Computed values

LDA gives IrF4 (space group Fdd2) (remark: doubtful: it includes the strain energy of another functional's geometry) a ΔEf of -1.62 eV per atom. HSE06 predicts that a (100) film of ZrMnPt2 (about 8 Å thick) has a density of states within about 0.2 eV of the Fermi energy of 0.435 states/eV per atom, a spin polarization P close to the Fermi level of 17.29 % and a maximum site-projected spin moment of 4.508 μ_B. GAM predicts that the point defect Zn(Ga) in AuGa (space group #62) (1/16 substitution) has a density of states within about 0.4 eV of the Fermi energy of 0.264 states/eV per atom. MS0 gives the (010) MgSe2TeZn2 surface (space group #8) (4.2 Å thick layer) an E_vac − E_CBM of 2.95 eV. SOGGA predicts that the (001) surface of Sr2La2O5 (space group Cmce) (13.6 Å film) has an E_vac − E_CBM of 1.29 eV. MS0 gives Si4TaW (space group #123) a density of states within about 0.2 eV of the Fermi energy of 0.210 states/eV per atom. r²SCAN gives the point defect Hf(Ta) (site 1 of 3) in S3Ta2 (space group #182) (1/24 substitution) a unit-cell edge length a of 5.754 angstrom, a unit-cell parameter c of 12.56 angstrom, an average distance from the impurity site to the 6 nearest atoms of 2.530 angstrom and a volumetric strain based on volume per atom of 0.534 %. r²SCAN predicts that the point defect Sb(S) (site 2 of 3) in Ge8S3Se5 (space group #6) (1/6 substitution) (remark: doubtful: it includes the strain energy of another functional's geometry) has a substitution energy E_sub of 1.41 eV.